formula & system & method & remark & result \\
\hline
conversion of Ta(NH$_{2}$)I$_{2}$* + H* to Ta(NH$_{2}$)I* + HI* on the N termination of ε-TaN(10$\bar{1}$1) & - & harmonic transition-state theory on rev-vdW-DF2 & this method missed its lab check on barriers; a much lower path may exist; no saddle, and the path may rise further & log₁₀(k$_{1}$/s⁻¹), forward step, per site with θ = 1 for each adsorbed reactant, T = 200 °C -17.3; log₁₀(k$_{1}$/s⁻¹), forward step, per site with θ = 1 for each adsorbed reactant, T = 300 °C -12.0; log₁₀(k$_{1}$/s⁻¹), forward step, per site with θ = 1 for each adsorbed reactant, T = 400 °C -8.2; log10 of the site-normalized backward rate constant in s⁻¹ at unit coverages, 300 °C 4.6 \\
the reaction Nb(CH3)3* → Nb(CH3)2* + CH3* on Si-terminated NbSi2(10-12) & - & harmonic transition-state theory on RPBE//rev-vdW-DF2 & the surface itself rearranges; an earlier saddle may be higher; only an estimate, as no saddle converged & log10(k$_{1}$/s⁻¹), forward step, T = 200 °C 11.7; log10(k$_{1}$/s⁻¹), forward step, T = 300 °C 12.0; log10(k$_{1}$/s⁻¹), forward step, T = 400 °C 12.2 \\
the reaction BHF2* → BF2* + H* on Mo(111) & - & harmonic transition-state theory on RPBE//rev-vdW-DF2 & no saddle was found on the path & log10(k$_{1}$/s⁻¹), forward step, T = 200 °C 12.4; log10(k$_{1}$/s⁻¹), forward step, T = 300 °C 12.7; log10(k$_{1}$/s⁻¹), forward step, T = 400 °C 12.9; log10 of the site-normalized backward rate constant in s⁻¹ at unit coverages, 300 °C 10.4; log10 of the reactive sticking coefficient at 300 °C 0.0 \\
the reaction PF2* → PF* + F* on Rh(111) & - & harmonic transition-state theory on RPBE//rev-vdW-DF2 & - & log10(k$_{1}$/s⁻¹), forward step, T = 200 °C 3.3; log10(k$_{1}$/s⁻¹), forward step, T = 300 °C 5.0; log10(k$_{1}$/s⁻¹), forward step, T = 400 °C 6.2; log10 of the site-normalized backward rate constant in s⁻¹ at unit coverages, 300 °C 9.1 \\
the reaction SiHI* → SiH* + I* on Ni-terminated δ-Ni2Si(100) (axes b < a < c) & - & harmonic transition-state theory on r2SCAN+rVV10//rev-vdW-DF2 & the same calculation in rev-vdW-DF2 missed its lab check on barriers & log10(k$_{1}$/s⁻¹), forward step, T = 200 °C 8.4; log10(k$_{1}$/s⁻¹), forward step, T = 300 °C 9.1; log10(k$_{1}$/s⁻¹), forward step, T = 400 °C 9.6; log10 of the site-normalized backward rate constant in s⁻¹ at unit coverages, 300 °C 5.2 \\
*CH$_{3}$NCH$_{2}$CHN(CH$_{3}$)CH$_{3}$ → *CH$_{3}$NCH$_{2}$CHN(CH$_{2}$)CH$_{3}$ + *H on the Ni/Si-terminated NiSi(111) facet & - & harmonic transition-state theory on optB88-vdW//rev-vdW-DF2 & the same calculation in rev-vdW-DF2 missed its lab check on barriers & log10(k$_{1}$/s⁻¹), forward step, T = 200 °C 3.3; log10(k$_{1}$/s⁻¹), forward step, T = 300 °C 5.2; log10(k$_{1}$/s⁻¹), forward step, T = 400 °C 6.5; log10 of the site-normalized backward rate constant in s⁻¹ at unit coverages, 300 °C 2.9 \\
N$_{2}$(a) → 2 N(a) step on an Al$_{3}$Ti(110) slab with Al termination & - & harmonic transition-state theory on r2SCAN+rVV10//rev-vdW-DF2 & the same calculation in rev-vdW-DF2 missed its lab check on barriers & log10(k$_{1}$/s⁻¹), forward step, T = 200 °C 10.1; log10(k$_{1}$/s⁻¹), forward step, T = 300 °C 10.7; log10(k$_{1}$/s⁻¹), forward step, T = 400 °C 11.1; log10 of the site-normalized backward rate constant in s⁻¹ at unit coverages, 300 °C -7.6; log10 of the reactive sticking coefficient at 300 °C -0.5 \\
the reaction CCHCH2CHC* + O* → CCHCHCHC* + OH* on Ir(111) & - & harmonic transition-state theory on rev-vdW-DF2 & this method missed its lab check on barriers; a much lower path may exist & log₁₀(k$_{1}$/s⁻¹), forward step, per site with θ = 1 for each adsorbed reactant, T = 200 °C 0.9; log₁₀(k$_{1}$/s⁻¹), forward step, per site with θ = 1 for each adsorbed reactant, T = 300 °C 3.1; log₁₀(k$_{1}$/s⁻¹), forward step, per site with θ = 1 for each adsorbed reactant, T = 400 °C 4.6; log10 of the site-normalized backward rate constant in s⁻¹ at unit coverages, 300 °C 4.9 \\
*AlHF$_{2}$ → *AlHF + *F on the Al/Ir-terminated IrAl(110) facet & - & harmonic transition-state theory on rev-vdW-DF2 & this method missed its lab check on barriers; a bond is so stretched that an adsorbate may be little more than its pieces; the saddle has no imaginary mode on a rigid slab & log10(k$_{1}$/s⁻¹), forward step, T = 200 °C 1.0; log10(k$_{1}$/s⁻¹), forward step, T = 300 °C 3.1; log10(k$_{1}$/s⁻¹), forward step, T = 400 °C 4.6; log10 of the site-normalized backward rate constant in s⁻¹ at unit coverages, 300 °C 10.8 \\
surface step CH$_{3}$C(C)OH* + O* → CH$_{3}$C(C)O* + OH* on the (0001) face of ruthenium & - & harmonic transition-state theory on optB88-vdW//rev-vdW-DF2 & the same calculation in rev-vdW-DF2 missed its lab check on barriers; no saddle was found on the path & log₁₀(k$_{1}$/s⁻¹), forward step, per site with θ = 1 for each adsorbed reactant, T = 200 °C 8.0; log₁₀(k$_{1}$/s⁻¹), forward step, per site with θ = 1 for each adsorbed reactant, T = 300 °C 9.0; log₁₀(k$_{1}$/s⁻¹), forward step, per site with θ = 1 for each adsorbed reactant, T = 400 °C 9.7 \\
CH$_{3}$NC(CH$_{3}$)NCH$_{2}$* → CH$_{3}$CNCH$_{3}$* + CH$_{2}$N* on Al/Sc-terminated Al$_{3}$Sc(111) & - & harmonic transition-state theory on r2SCAN+rVV10//rev-vdW-DF2 & the same calculation in rev-vdW-DF2 missed its lab check on barriers & log10(k$_{1}$/s⁻¹), forward step, T = 200 °C 3.0; log10(k$_{1}$/s⁻¹), forward step, T = 300 °C 4.6; log10(k$_{1}$/s⁻¹), forward step, T = 400 °C 5.7; log10 of the site-normalized backward rate constant in s⁻¹ at unit coverages, 300 °C 2.9; log10 of the reactive sticking coefficient at 300 °C 0.0 \\
reaction Ru(C6H6)(chd)* → Ru(cyclo[CH2CHCHCHCHCH])(C6H6)* + H* on Ru/Si-terminated CsCl-type RuSi(110) & chd: 1,3-cyclohexadiene & harmonic transition-state theory on r2SCAN+rVV10//rev-vdW-DF2 & the same calculation in rev-vdW-DF2 missed its lab check on barriers & log10(k$_{1}$/s⁻¹), forward step, T = 200 °C 7.1; log10(k$_{1}$/s⁻¹), forward step, T = 300 °C 8.1; log10(k$_{1}$/s⁻¹), forward step, T = 400 °C 8.9; log10 of the site-normalized backward rate constant in s⁻¹ at unit coverages, 300 °C 2.8; log10 of the reactive sticking coefficient at 300 °C -1.1 \\
the reaction PO* → O* + P* on Al-terminated γ-TiAl(110) & - & harmonic transition-state theory on r2SCAN+rVV10//rev-vdW-DF2 & the same calculation in rev-vdW-DF2 missed its lab check on barriers; the slab's lower magnetic state isn't used & log10(k$_{1}$/s⁻¹), forward step, T = 200 °C 12.5; log10(k$_{1}$/s⁻¹), forward step, T = 300 °C 12.6; log10(k$_{1}$/s⁻¹), forward step, T = 400 °C 12.6; log10 of the site-normalized backward rate constant in s⁻¹ at unit coverages, 300 °C -6.4 \\
CH$_{3}$NH$_{2}$* → CH$_{2}$NH$_{2}$* + H* on the Si-terminated (10$\bar{1}$1) surface of hexagonal MoSi$_{2}$ & - & harmonic transition-state theory on r2SCAN+rVV10//rev-vdW-DF2 & the same calculation in rev-vdW-DF2 missed its lab check on barriers & log10(k$_{1}$/s⁻¹), forward step, T = 200 °C -2.5; log10(k$_{1}$/s⁻¹), forward step, T = 300 °C 0.0; log10(k$_{1}$/s⁻¹), forward step, T = 400 °C 1.9; log10 of the reactive sticking coefficient at 300 °C -5.1 \\
*SiF$_{2}$I$_{2}$ → *SiF$_{2}$I + *I on the Co/Si-terminated CoSi(100) facet & - & harmonic transition-state theory on optB88-vdW//rev-vdW-DF2 & the same calculation in rev-vdW-DF2 missed its lab check on barriers & log10(k$_{1}$/s⁻¹), forward step, T = 200 °C 11.7; log10(k$_{1}$/s⁻¹), forward step, T = 300 °C 11.8; log10(k$_{1}$/s⁻¹), forward step, T = 400 °C 12.0; log10 of the site-normalized backward rate constant in s⁻¹ at unit coverages, 300 °C -1.9; log10 of the reactive sticking coefficient at 300 °C 0.0 \\
the reaction Al(CH2CHCH2)I* → AlI* + CH2CHCH2* on Al/Co-terminated CoAl(110) & - & harmonic transition-state theory on r2SCAN+rVV10//rev-vdW-DF2 & the same calculation in rev-vdW-DF2 missed its lab check on barriers; an earlier saddle may be higher; the slab's lower magnetic state isn't used & log10(k$_{1}$/s⁻¹), forward step, T = 200 °C 8.8; log10(k$_{1}$/s⁻¹), forward step, T = 300 °C 9.6; log10(k$_{1}$/s⁻¹), forward step, T = 400 °C 10.1; log10 of the site-normalized backward rate constant in s⁻¹ at unit coverages, 300 °C 8.5 \\
the reaction CH3CH(CH3)NH* → CH3CH(CH3)N* + H* on Al-terminated θ-CuAl2(001) & - & harmonic transition-state theory on rev-vdW-DF2 & this method missed its lab check on barriers & log10(k$_{1}$/s⁻¹), forward step, T = 200 °C 2.2; log10(k$_{1}$/s⁻¹), forward step, T = 300 °C 4.1; log10(k$_{1}$/s⁻¹), forward step, T = 400 °C 5.5; log10 of the site-normalized backward rate constant in s⁻¹ at unit coverages, 300 °C 1.1 \\
the reaction TaBr* → Ta* + Br* on Al-terminated Al3Ta(110) & - & harmonic transition-state theory on optB88-vdW//rev-vdW-DF2 & the same calculation in rev-vdW-DF2 missed its lab check on barriers & log10(k$_{1}$/s⁻¹), forward step, T = 200 °C 3.3; log10(k$_{1}$/s⁻¹), forward step, T = 300 °C 4.9; log10(k$_{1}$/s⁻¹), forward step, T = 400 °C 6.0; log10 of the site-normalized backward rate constant in s⁻¹ at unit coverages, 300 °C 10.9 \\
reaction Mo(NH2)Cp2* → MoCp2(NH)* + H* on Mo/N-terminated β-Mo2N(001) & - & harmonic transition-state theory on optB88-vdW//rev-vdW-DF2 & the same calculation in rev-vdW-DF2 missed its lab check on barriers & log10(k$_{1}$/s⁻¹), forward step, T = 200 °C 2.4; log10(k$_{1}$/s⁻¹), forward step, T = 300 °C 4.3; log10(k$_{1}$/s⁻¹), forward step, T = 400 °C 5.6 \\
the reaction MoCl4* + H* → MoCl3* + HCl* on Si-terminated Mo3Si(110) & - & harmonic transition-state theory on rev-vdW-DF2 & this method missed its lab check on barriers; the saddle is only one stage's, and another may be higher; DFT didn't follow the whole path & log₁₀(k$_{1}$/s⁻¹), forward step, per site with θ = 1 for each adsorbed reactant, T = 200 °C 4.6; log₁₀(k$_{1}$/s⁻¹), forward step, per site with θ = 1 for each adsorbed reactant, T = 300 °C 6.2; log₁₀(k$_{1}$/s⁻¹), forward step, per site with θ = 1 for each adsorbed reactant, T = 400 °C 7.3; log10 of the site-normalized backward rate constant in s⁻¹ at unit coverages, 300 °C 7.9 \\
decomposition of SiBrCl* into SiBr* and Cl* over Si/Ti-terminated TiSi$_{2}$(131) in the C54 phase (lattice constants ordered a < b < c) & - & harmonic transition-state theory on rev-vdW-DF2 & this method missed its lab check on barriers & log10(k$_{1}$/s⁻¹), forward step, T = 200 °C 11.5; log10(k$_{1}$/s⁻¹), forward step, T = 300 °C 12.0; log10(k$_{1}$/s⁻¹), forward step, T = 400 °C 12.3 \\
decomposition of the TaF adsorbate to Ta and F adatoms on silicon-terminated TaSi$_{2}$(10$\bar{1}$2) & - & harmonic transition-state theory on r2SCAN+rVV10//rev-vdW-DF2 & the same calculation in rev-vdW-DF2 missed its lab check on barriers & log10(k$_{1}$/s⁻¹), forward step, T = 200 °C -2.6; log10(k$_{1}$/s⁻¹), forward step, T = 300 °C 0.1; log10(k$_{1}$/s⁻¹), forward step, T = 400 °C 2.1; log10 of the site-normalized backward rate constant in s⁻¹ at unit coverages, 300 °C 13.1 \\
SiClN(CH$_{3}$)$_{2}$_ads → SiN(CH$_{3}$)$_{2}$_ads + Cl_ads on silicon-terminated NiSi$_{2}$(111) & - & harmonic transition-state theory on rev-vdW-DF2 & this method missed its lab check on barriers & log10(k$_{1}$/s⁻¹), forward step, T = 200 °C 8.5; log10(k$_{1}$/s⁻¹), forward step, T = 300 °C 9.5; log10(k$_{1}$/s⁻¹), forward step, T = 400 °C 10.2; log10 of the site-normalized backward rate constant in s⁻¹ at unit coverages, 300 °C 7.4 \\
surface step CH$_{3}$C(CH$_{2}$)NC* + O* → CH$_{3}$C(CH)NC* + OH* on the (111) face of nickel & - & harmonic transition-state theory on r2SCAN+rVV10//rev-vdW-DF2 & the same calculation in rev-vdW-DF2 missed its lab check on barriers & log₁₀(k$_{1}$/s⁻¹), forward step, per site with θ = 1 for each adsorbed reactant, T = 200 °C 3.0; log₁₀(k$_{1}$/s⁻¹), forward step, per site with θ = 1 for each adsorbed reactant, T = 300 °C 5.0; log₁₀(k$_{1}$/s⁻¹), forward step, per site with θ = 1 for each adsorbed reactant, T = 400 °C 6.3; log10 of the site-normalized backward rate constant in s⁻¹ at unit coverages, 300 °C 2.9 \\